- H-containing amorphous SiOCN (11 at.% H, simulated as Si40O40N18C10H14), one Ar atom, at the diffusion bottleneck of one supercell, ring containing 11 Si, 2 C, 2 N and 7 O, centred 2.28 Å from the nearest atom of the undistorted network, closest approach Ar···H 2.42 Å: r²SCAN on r²SCAN+rVV10 geometries (remark: not checked against measurements; the glass is a bond-switching model) permeation energy barrier ΔE_perm (top of the easiest pathway through the glass, with the free gas as zero) 0.48 eV, bottleneck energy of the easiest diffusion path through the glass, relative to the most stable site 0.57 eV
- organosilicate glass (SiCOH) with CH3/Si = 2/3 (Si27C18O45H54 model), one CO2 molecule, single-cell bottleneck, center-to-nearest-atom distance 1.95 Å in the pristine glass, closest approach 2.27 Å between O and H: PBE0-D3(BJ) on r²SCAN+rVV10 geometries (remark: not checked against measurements; the glass is a bond-switching model) permeation energy barrier ΔE_perm (top of the easiest pathway through the glass, with the free gas as zero) -0.05 eV, bottleneck energy of the easiest diffusion path through the glass, relative to the most stable site 0.37 eV